Calculated properties

Task: estimate the B3LYP result for SiGeC$_2$ in No. 115 (remark: doubtful: it includes the strain energy of another functional's geometry).
Answer: ΔE$_{mix}$ vs. F$\bar{4}$3m SiC and F$\bar{4}$3m GeC 9.458 meV per atom